We ran PBEsol on a (112̄0)-oriented surface of ZrLiSe₂ [No. 164] (11.0-Å-thick slab) and found that its N(E) within ~0.2 eV of EF is 0.342 states/eV per atom.